First-principles data

With LDA on r²SCAN+rVV10 geometries, we obtain for polar orthorhombic Pca2₁ HfO$_2$ with Al on an Hf site paired with a vacant O site at the 180° domain wall on (010) (with the tetragonal pattern reversed and the polar layers in register, which is locally Pbca, charge +1, defect at (0, 0, 0) and (-0.25, -0.25, 0.25) of the non-polar parent's cell, 3-fold O site, one defect per 53 Å² of wall, wall moving with oxygen crossing the cation plane) (remark: not checked against measurements; the wall slides freely from some places; a lower path may be missing; uncorrected for its images' field, which can attract the wall) a ΔE$_{barrier}$ for the DW to pass the defect, overall, easier direction of 1.013 eV and a ΔE$_{barrier}$ for the DW to pass the defect, overall, harder direction of 1.075 eV.